## MnKO4 in I41/a, ion: K, by: vacancy
the learned potential PET-MAD (on structures that it relaxed and DFT didn't) results
K vacancy migration barrier from a machine-learned potential: 0.73 eV
ML-potential V_K diffusion barrier E_mig for transport in all three directions: 0.73 eV